Computed values

a Si dangling bond (backed by two C and one N) with B in place of the Si near the interface of nitrided SiO2 on 4H-SiC(11-20), 0.7 Å into the 4H-SiC from interface 2 by HISS (remark: one site in one model; shallow levels aren't counted) => energetically favored charge state across the whole 4H-SiC bandgap 0.00 e